First-principles data

At the DFT-HSE06 level, Al_Ga with added F near the a-HfO₂/a-InGaZnO₄ interface (2.9 Å into the a-InGaZnO₄ from interface 1) (remark: one site in one model; involves a charge at which the stack's own anions bond to each other; its depth differs with its charge; this method missed its lab check) shows a thermodynamic charge-state transition energy (+1/-1) measured from the valence band top of amorphous InGaZnO₄ of 1.37 eV.